F-terminated amorphous SiO2 (4.1 F nm⁻²), Mo atom (bonded to 4 N) of intact adsorbed Mo(NtBu)2(NMe2)2, adsorbed at a surface density of 0.69 × 10¹⁴ per cm² by r2SCAN+rVV10 (remark: one small patch, and a learned potential made the glass; the surface is metastable, as it has a lower form) → d_min(Mo–N) 1.74 Å, max. Mo-N bond distance 2.22 Å, height along the surface normal, measured from the adsorbate-free slab's topmost heavy atom 1.3 Å